Hf1 La4 O14 Zr3 [R$\bar{3}$m] was studied in GGA-PBEsol (remark: doubtful: it includes the strain energy of another functional's geometry), where its mixing enthalpy with respect to Fd$\bar{3}$m La$_{2}$Zr$_{2}$O$_{7}$ and Fd$\bar{3}$m La$_{2}$Hf$_{2}$O$_{7}$ equals 0.170 meV/atom.